Simulation summary

gaseous difluoromethane (CH2F2), F atom (bonded to C; one of 2 alike), isolated gas-phase molecule
functional: CCSD(T) with a fixed core hole on r²SCAN+rVV10 geometries
E_B(F 1s) − E_B(F 1s, F bonded to H in HF gas): -0.54 eV